First-principles data

Q: What does r2SCAN on HSE06 geometries give for a Mn dopant on a Ga site complexed with a Sn dopant on a Ga site (Mn$_\text{Ga}$–Sn$_\text{Ga}$) in gallium mononitride (charge +1, spin 2, about C1 symmetry, nucleus: Ga with 4 N at 1.92 to 1.96 Å, 3.26 Å from the atom with the most spin) (remark: the isotropic part lacks core polarization; in a test radical the isotropic part was over 25% off the all-electron value)?
A: The ⁶⁹Ga isotropic hyperfine coupling is 21.5 MHz and the b(⁶⁹Ga) (axial hf term, A∥ = a + 2b) is 1.19 MHz.